compound & space group & system & functional & remark & N(E) within ~0.2 eV of E$_{F}$ [states/eV per atom] \\
\hline
PbSn & R$\bar{3}$m & - & DFT-HSE06 & - & 0.123 \\
Ba$_{2}$Sb & I4/mmm & -1% uniaxial strain along [110] & HSE03 & doubtful & 0.445 \\